{"compound": "Ir", "space_group": "#225", "system": "cleavage along a (111) plane doped with Li at Ir sites, Γ_Li = 3.91 nm⁻² (1 per 4 primitive 2D cells), cell charge q = 0, cleaved between atomic planes spaced by 2.22 Å", "method": "PBEsol on rescaled r2SCAN geometries", "remark": "not checked against measurements", "relaxed work of separation (both faces together) [J/m²]": 5.28}
{"compound": "Nb₃Al", "space_group": "#223", "system": "randomly distributed Nb vacancies, 8% of Nb sites, equivalent to 6.2 per 100 total lattice sites, no thermal vibrations, isotropic average", "method": "LDA + Kubo-Greenwood on PBEsol geometries", "residual resistivity [μΩ cm]": 77.8, "residual resistivity per defect concentration [μΩ cm per % of sites]": 12}
{"compound": "single hydrogen atom on the (111) face of palladium", "method": "transition-state theory on r2SCAN+rVV10 with PBEsol's prefactor", "remark": "this method missed its lab check on barriers; the slab's magnetism may be an artefact; only a scale, as the barrier is under 3 kT", "rate per path of hopping in the easiest direction (400 °C) [s⁻¹]": 9.8e+11}
{"compound": "O-site F dopant in low-density a-InGaZnO₄ (5.24 g/cc)", "system": "mean value over the sites", "method": "DD-PBE0", "remark": "a learned potential made the glass; not checked against measurements; a lower hop is often missed; one hop doesn't show how mobile it is", "lowest single-hop barrier (charge +1, F moves to another place) [eV]": 1.33}
{"compound": "interstitial-type O defect near the boundary of non-crystalline SiO₂ on non-crystalline InGaZnO₄", "system": "on the a-InGaZnO₄ side, 3.7 Å from interface 1, bonds: 1 O at charge +2, 2 Ga and 1 In at charge -2", "method": "TASK", "remark": "one site in one model; a metastable level in HSE06; the defect moves or rebonds away from this site; its depth differs with its charge; the same calculation in HSE06 missed its lab check", "transition level above valence band of amorphous InGaZnO4 (0/-1) [eV]": 1.10}
{"compound": "a single Pt adatom at a close-packed step of Pt(100)", "method": "transition-state theory on r2SCAN+rVV10", "remark": "this method missed its lab check on barriers; the program warned about an electronic state", "rate per path of hopping on the terrace (25 °C) [s⁻¹]": 1.1e-06, "rate per path of hopping on the terrace (100 °C) [s⁻¹]": 0.0051, "rate per path of hopping on the terrace (250 °C) [s⁻¹]": 79, "rate per path of hopping on the terrace (400 °C) [s⁻¹]": 17000}
{"compound": "amorphous InGaZnO_x (In/Ga/Zn molar ratio 3/2/1)", "system": "H atom (of a hydroxyl; nearest O at 1.027 and 1.48 Å; its O has Ga at 1.86 Å (which has 4 O), In at 2.21 Å (6 O)) at interstitial H (charge -1; as a hydroxyl; nearest metals Ga at 2.3 Å, Zn at 2.6 Å, In at 2.7 Å, Ga at 2.7 Å and Ga at 3.0 Å)", "method": "r²SCAN", "remark": "such values missed their lab check, which had only other elements; a learned potential made the glass; it may ionize in a larger cell; metals trap two of the electrons, and in HSE06 such forms are almost never as stable as charge +1", "quadrupole coupling C_Q of ²H [MHz]": 0.139, "field-gradient asymmetry η": 0.10}
{"compound": "Ta2N", "space_group": "P-31m", "system": "C migration by the interstitial mechanism, at rest C takes a site of N and pushes that atom out", "method": "RPBE on rescaled r2SCAN geometries", "remark": "not checked against measurements; the lowest interstitial has a host atom off its site, which may take a high barrier to reach; in the undisturbed crystal it would dissolve less, bind to vacancies more strongly and perhaps move faster; reaching this path from the most stable site may cost more", "migration barrier for diffusion in three dimensions (without zero-point energy) [eV]": 3.57, "migration barrier for diffusion in three dimensions (with zero-point energy from r2SCAN) [eV]": 3.53}
{"compound": "4H-SiC (space group P6₃mc) in which Be replaces 6.25% of the C atoms (3.0×10²¹ cm⁻³)", "system": "uncharged dopants in a regular array, each on a quasi-cubic site next to 4 silicon atoms, r2SCAN lattice as before doping, 3m symmetry at the dopant, SOC ignored", "method": "TASK on r2SCAN geometries", "remark": "not checked against measurements; another form is close in energy, and other methods may prefer it", "band velocity relative to the undoped band's (corrected for the array's band folding, valence band, at the level that one hole per dopant would reach)": 0.79, "spectral weight kept by the unfolded band (valence band, at the level that one hole per dopant would reach) [%]": 61, "share of the band on Be (valence band, at the level that one hole per dopant would reach) [%]": 0.5, "share of the band on the replaced atom before doping (valence band, at the level that one hole per dopant would reach) [%]": 4.4}
{"compound": "gallium zinc oxide (amorphous, 1 Ga per 5 Zn)", "system": "Zn atom (bonded to 4 O; 3.49 Å from the defect) at an O vacancy holding one H (charge -1; as H on metal; the missing O was bonded to 4 Zn; nearest metals Zn at 1.6 Å, Zn at 1.8 Å, Zn at 1.8 Å, Zn at 2.5 Å and Zn at 3.4 Å)", "method": "HSE06 on r2SCAN geometries", "remark": "such values missed their lab check; a learned potential made the glass; metals trap two of the electrons, and in HSE06 such forms are almost never as stable as charge +1", "quadrupole coupling C_Q of ⁶⁷Zn [MHz]": -16.0}
{"compound": "WSi₂", "space_group": "#139", "system": "vacancy-assisted Ca migration, occupying the Si lattice site, associated with a missing Si atom", "method": "r²SCAN", "remark": "this method missed its lab check; may not be converged with the cell's size", "activation energy of diffusion at a fixed vacancy concentration [eV]": 0.51}
{"compound": "HfSiO₄", "space_group": "#141", "system": "Si-site Pb", "method": "r²SCAN", "remark": "this charge state isn't settled", "local moment on the Pb atom (charge +3, in its PAW sphere) [μB]": 0.00, "local moment on the Pb atom (charge -1, in its PAW sphere) [μB]": 0.25}
{"compound": "adlayer of CoCp on Co/Si-terminated CoSi2(110)", "system": "cell cross-section 1.62 nm^2", "method": "r2SCAN+rVV10//rev-vdW-DF2", "remark": "not checked against measurements; may be too high, as it was run without spin", "mean formation energy per adsorbate (4.3 per nm², against Co(s), CH4(g) and H2(g)) [eV]": 5.94}
{"compound": "Nb₂N", "space_group": "#162", "system": "chromium impurity atoms dissolved, Δμ_i ≤ 0 and vacancy E_f ≥ 0 as the only bounds on the rich limits, no limits from other compounds", "method": "PBEsol on r2SCAN geometries", "remark": "not checked against measurements", "equilibrium activation energy of diffusion as an interstitial, from its most stable site (Nb-rich) [eV]": 4.53, "equilibrium activation energy of diffusion as an interstitial, from its most stable site (N-rich) [eV]": 6.14}
{"compound": "the gas-phase ligand exchange SiH(N(CH3)2)3 + SiH2Cl2 → SiCl(N(CH3)2)3 + SiH3Cl", "method": "PW6B95-D3(BJ)//ωB97X-D3(BJ)", "remark": "not checked against measurements", "reaction enthalpy at 298 K [kJ/mol]": -25.6}
{"compound": "HBr on the (101) surface of α-cristobalite SiO₂ carrying 4.9 Cl atoms per nm²", "system": "adsorbed as the whole molecule, 0.61 per square nanometre", "method": "r2SCAN+rVV10", "shortest nonbonded distance from adsorbate Br to surface Cl [Å]": 3.38, "largest change in Br-H bond length on adsorption [Å]": 0.002}
{"compound": "N substituting for O, with H added, near the a-Al₂O₃/a-In₃GaZn₂O₈ interface", "system": "0.1 angstroms inside the In₃GaZn₂O₈ (amorphous) from interface 1", "method": "HSE06", "remark": "one site in one model; a metastable level; the glass itself may hold the carrier; this method missed its lab check", "transition level above valence band of amorphous In3GaZn2O8 (+1/0) [eV]": 0.38}
{"compound": "polar o-ZrO₂ with 12.5% of the cations replaced by Y and 3.12% of the O sites left vacant as compensation", "system": "(001) film with ε_xx = ε_yy = -2% in the film plane, one quasirandom Zr₂₈Y₄O₆₂ supercell, monodomain, index 1 for the long axis, index 3 for the polarization direction relative to fluorite", "method": "PBEsol", "remark": "not checked against measurements; a more distorted form of the stress-free polar phase is lower; linear only in small strains", "piezoelectric constant e31 [C/m²]": 3.65, "piezoelectric constant e32 [C/m²]": -1.96, "piezoelectric constant e15 [C/m²]": 0.29, "piezoelectric constant e24 [C/m²]": 1.12}
{"compound": "Mg-decorated (101̄3)[12̄10] symmetric tilt grain boundary in hcp Ru", "system": "areal solute density 1.5 atoms/nm²", "method": "PBEsol", "remark": "the same calculation in r2SCAN missed its lab check", "segregation energy from its most stable site in bulk Ru (negative if bound) (most stable site) [eV]": -0.68}
{"compound": "intermediate in the gas-phase exchange of ligands between Zr(CH₃)F₃ and Al(CH₃)₃ to give Zr(CH₃)₂F₂ and Al(CH₃)₂F", "system": "singlet state, off-pathway, with both old and new bonds present", "method": "ωB97X-D3(BJ)", "entropy at 298 K and 1 bar relative to the separated reactants [J/(mol K)]": -181.9, "Zr-C distance (additional bond between the two reactants) [Å]": 2.72, "Zr-C Mayer bond order (additional bond between the two reactants)": 0.26, "total Hirshfeld charge on the first reactant's atoms [e]": -0.15}
{"compound": "amorphous In-Ga-Zn oxide (In:Ga:Zn = 2:1:3)", "system": "In atom (neighbours O at 2.15, 2.16, 2.19 and 2.44 Å; nearest metal Zn at 3.03 Å; 1.8 Å from the defect) with the most spin in its sphere at an O vacancy with one H 3.0 Å away (charge 0; as H on metal; the missing O was bonded to 2 In and 2 Zn; the metals nearest to the vacant site are In at 1.8 Å, Zn at 2.1 Å, Zn at 2.1 Å, Zn at 2.5 Å and Zn at 3.4 Å)", "method": "LAK on r2SCAN geometries", "remark": "a learned potential made the glass; the structure isn't a minimum in HSE06; this form is never the stable one in HSE06", "net s spin on the atom (in its PAW sphere) [electrons]": 0.104, "net p spin on the atom (in its PAW sphere) [electrons]": 0.074, "net d spin on the atom (in its PAW sphere) [electrons]": 0.004}
{"compound": "amorphous In-Zn oxide (In:Zn = 2:1)", "system": "O atom (bonded to 3 In and 1 Zn; 2.99 Å from the defect) at two interstitial H from a split H2 (charge 0; as one H on metal and a hydroxyl; the metals nearest to either H are Zn at 1.6 Å, Zn at 2.4 Å, In at 2.5 Å, Zn at 2.6 Å and In at 2.7 Å)", "method": "r²SCAN", "remark": "such values missed their lab check; a learned potential made the glass; the sign means little, as η is near 1", "quadrupole coupling C_Q of ¹⁷O [MHz]": -1.53, "field-gradient asymmetry η": 0.92}
{"compound": "Si₃N₄/Al₀.₂₅Ga₀.₇₅N structure with polar interfaces", "system": "Al atom (bonded to 3 N at 1.87 to 1.88 Å and 1 Se at 2.38 Å; bonded to the added Se; 1.0 Å into the Al0.25Ga0.75N from the interface at the metal face (0001) of Al0.25Ga0.75N) at an N dangling bond (backed by two Si and one Al) with Se in place of the N (charge +1; spin moment 1 μB; 1.4 Å into the amorphous Si3N4 from the interface at the metal face (0001) of Al0.25Ga0.75N) in a stack", "method": "HSE06", "remark": "one small model of the interface; its carriers may lie in a trap of the stack's own", "intrinsic-atomic-orbital (IAO) charge of Al (ground state) [e]": 0.96}
{"compound": "wurtzite AlN co-doped with Sr (4.17% of cation sites) and Hf (4.17% of cation sites)", "system": "stress-free, one Al₄₄Sr₂Hf₂N₄₈ SQS, homogeneous ferroelectric reversal along the path through the layered-hexagonal nonpolar reference", "method": "LDA", "remark": "not checked against measurements", "switching barrier [meV per formula unit]": 199.9, "energy of the reversed state relative to the start, with the dopants left in place [meV per formula unit]": 12.3, "spontaneous polarization (half the charge switched along c) [μC/cm²]": 129.3}
{"compound": "ZnO", "system": "complex of Zn-site Na and Zn-site Ag, minimum-energy configuration at every charge state", "method": "HSE06", "remark": "not checked against measurements", "transition level above the valence band top at a hydrostatic volume change of -1.5% (0/-1) [eV]": 0.672, "transition level above the valence band top at a hydrostatic volume change of +1.5% (0/-1) [eV]": 0.697, "transition level above the valence band top at -2% biaxial strain in the (001) plane (0/-1) [eV]": 0.639, "transition level above the valence band top at -1% strain under uniaxial stress along [100] in the most favourable orientation (0/-1) [eV]": 0.675, "transition level above the valence band top at +1% strain under uniaxial stress along [100] in the most favourable orientation (0/-1) [eV]": 0.696}
{"compound": "interstitial-type O defect near the boundary of non-crystalline Al₂O₃ on non-crystalline SiO₂", "system": "2.0 Å inside a-Al₂O₃ from interface 1, Al coordination number 3 (q = +2) and 4 (q = -2)", "method": "HSE06", "remark": "one site in one model; a metastable level; includes a wider rearrangement of the stack; the defect moves or rebonds away from this site; not converged with the cell's size; this method missed its lab check", "transition level above valence band of amorphous Al2O3 (+1/0) [eV]": 1.24, "transition level below conduction band of amorphous Al2O3 (+1/0) [eV]": 4.20, "transition level above valence band of amorphous SiO2 (+1/0) [eV]": 1.76, "transition level below conduction band of amorphous SiO2 (+1/0) [eV]": 5.71, "transition level above valence band of amorphous Al2O3 (0/-1) [eV]": 1.72, "transition level below conduction band of amorphous Al2O3 (0/-1) [eV]": 3.72}
{"compound": "hydroxylated monoclinic HfO₂(1̄11) surface with terminal and bridging OH densities of 2.3 and 2.3 nm⁻², respectively", "system": "reaction O-H* + Ga(NMe2)3 → O-Ga(NMe2)2* + HNMe2 (first ligand exchange), periodic surface cell, 1.31 nm²", "method": "r2SCAN+rVV10", "remark": "the reference surface relaxed to a lower form; the surface rearranged as it relaxed", "H-N distance at the transition state (a bond that the reaction forms) [Å]": 1.42, "Ga-O distance at the transition state (a bond that the reaction forms) [Å]": 2.15, "O-H distance at the transition state (a bond that the reaction breaks) [Å]": 1.14, "Ga-N distance at the transition state (a bond that the reaction breaks) [Å]": 2.05, "lower bound on the transition state's imaginary frequency [cm-1]": 895}
{"compound": "dissociation of SiHCl₃* into SiCl₃* and H* on the Si-terminated C54 TiSi₂(111) surface precovered with 13.2 F atoms/nm²", "system": "cell cross-section 1.36 nm^2", "method": "harmonic transition-state theory on rev-vdW-DF2", "remark": "this method missed its lab check on clean surfaces' barriers; the barrier may be too high, as the path starts above the reactants' lowest state; the surface itself rearranges; counts from the reactant's rearranged layer; the top may be too high, as its layer is in a higher form than the reactant's; the search may have missed a lower arrangement of the layer; may include a further rebuilding of the surface; the layer is metastable; may be too fast, as any rise to the separated fragments isn't counted", "log10 of the reaction probability per collision from the gas (300 °C, if the layer doesn't block it)": -19.2}
{"compound": "wurtzite Zn₀.₆₇Mg₀.₃₃O doped with Ce (2.08% of cation sites), charge-compensated by cation vacancies (2.08% of cation sites)", "system": "stress-free, one Zn₃₀Mg₁₆CeO₄₈ SQS, homogeneous ferroelectric reversal along the path through the layered-hexagonal nonpolar reference", "method": "r2SCAN+rVV10", "volume per cation site (at the transition state) [Å³]": 22.58, "c/a ratio (at the transition state)": 1.331, "calculated band gap (at the transition state) [eV]": 1.59}
{"compound": "gas-phase ion-pair formation e⁻ + CrCp(CO)(NO) → CrCp(CO)⁺ + NO⁻ + e⁻", "method": "PBE0-D3(BJ)//ωB97X-D3(BJ)", "remark": "not checked against measurements", "thermochemical threshold energy at 0 K [eV]": 8.62}
{"compound": "GaAs", "system": "Ga-site Pt, charge 0, spin 3/2, about Td symmetry, nucleus: Ga with 4 As at 2.45 to 2.46 Å, 3.99 Å from the atom with the most spin, mean of 12 alike", "method": "HSE06", "remark": "the ground state is unsure; the isotropic part lacks core polarization", "isotropic ⁶⁹Ga hyperfine coupling a [MHz]": 16.8, "axial ⁶⁹Ga hyperfine coupling b (A∥ = a + 2b) [MHz]": 2.22}
{"compound": "pristine rhodium (111) substrate", "system": "N atom (in C2H6N; bonded to 2 C, and to 2 Rh of the surface) of the adsorbed product of the step SiMe3(NMe2) → SiMe3* + NMe2*, adsorbate coverage of 1.01 per nm²", "method": "r2SCAN+rVV10", "remark": "the product may have lower forms", "shortest bond length N-C [Å]": 1.46, "longest bond length N-C [Å]": 1.47, "shortest bond length N-Rh (to the surface) [Å]": 2.08, "longest bond length N-Rh (to the surface) [Å]": 2.09, "height above the adsorbate-free surface's top heavy atom [Å]": 1.8}